Calculated properties

When gaseous Si(OMe)4 (name: tetramethoxysilane) is calculated with binary-encounter-Bethe (BEB) theory on G0W0 levels//ωB97X-D3(BJ) (remark: not checked against measurements), the electron energy at the peak of the ionization cross section is 83 eV.

We ran binary-encounter-Bethe (BEB) theory on G0W0 levels//ωB97X-D3(BJ) on gaseous InCpMe2 (name: (cyclopentadienyl)dimethylindium) (remark: not checked against measurements) and found that its electron energy at the peak of the ionization cross section is 70 eV.